First-principles data

triclinic PbSnGe2Si8 (P1), +2.4% equibiaxial strain in (010) by PET-OMat-S (machine-learned potential) → energy relative to the unstrained cell 11.11 meV/atom, mean in-plane stress, positive in tension 3.129 GPa
MgMnNi4Au2N2 (I4/mmm), -1% biaxial strain in the (100) plane by hybrid DFT (HSE06) (remark: not the ground state; doubtful) → energy relative to the unstrained cell 2.187 meV/atom, mean in-plane stress, positive in tension -2.933 GPa
Al6PAs5 (C222), +1.5% biaxial strain in the (001) plane, other dimensions held by GFN1-xTB (tight binding) → energy relative to the unstrained cell 4.280 meV/atom, mean in-plane stress, positive in tension 2.042 GPa
monoclinic AlGa3N3Sb (Cm), (001)-plane biaxial strain: +2.4%, cell clamped out of plane by hybrid DFT (HSE06) → energy relative to the unstrained cell 15.41 meV/atom, mean in-plane stress, positive in tension 6.756 GPa